Simulation summary

r2SCAN+rVV10//rev-vdW-DF2 run on surface reaction CCHCHCHCCHC* + O* ⟶ CCHCCHCHCC* + OH* on the Ru(10-11) slab (remark: not checked against measurements) finished: reaction energy for separately adsorbed reactants and products = 0.67 eV
rev-vdW-DF2 run on elementary step SiN(CH3)2* + * → N(CH3)2* + Si* on Mo(111) (remark: not checked against measurements) finished: reaction energy for separately adsorbed reactants and products = -0.39 eV